## NH$_{2}$/NH-terminated amorphous Si$_{3}$N$_{4}$ (4.3 NH$_{2}$/nm², 4.3 NH/nm²), inhibitor layer of HCOOH (bound by HCOOH + NH2* → CHO2* + NH3), A = 1.16 nm², θ = 0.9 molecules nm⁻²
r2SCAN+rVV10 results
remark: one patch of a glass that a learned potential made; the slab has a lower form
mean O-Si bond length to the surface: 1.72 Å
average total Bader charge of the largest chemisorbed fragment of a molecule: -0.89 e
change in the cell's dipole moment from the uninhibited surface (positive if its positive end points outward): -0.14 e Å